With RPA@r2SCAN, we obtain for CsAgCdS2 (I-4m2) an E_form of -0.88 eV/atom.
With PBEsol, we obtain for Ca4ZnSn2 (R-3m) an E_form of -0.57 eV/atom.
With HSE06, we obtain for SnPb2STe2 (C2/c) an E_form of -0.39 eV/atom.
Calculations on TaPtCu2 (Pmmn) with SevenNet-l3i5 (machine-learned potential) yield an E_form of -0.31 eV/atom.